Simulation summary

## (101) surface of α-cristobalite SiO2 with 4.9 Q³ silanols/nm², band of the bend of OH bonded to Hf (mixed with the torsion of OH bonded to Si; one mode per cell) at the reacting site after the step Hf-O-H* + AlMe3 → Hf-O-AlMe2* + CH4 (earlier: HfCl4 binds at O-H and loses Cl as HCl, then H2O replaces the grafted group's Cl with OH, releasing HCl (three times)), 1.6 nm² cell
rev-vdW-DF2 results
remark: such values missed their lab check in r2SCAN+rVV10; the product may have lower forms; less sure, as it couples to atoms that were held
harmonic wavenumber: 472 cm-1